{"compound": "nickel platinum oxide NiPt3O8", "space_group": "P-3m1", "method": "vdW-DF-C09", "volume per atom [Å³/atom]": 10.8}
{"compound": "Bi2AgS3F", "space_group": "P2_1/m", "method": "DFT (PBEsol)", "volume per atom [Å³/atom]": 20.9}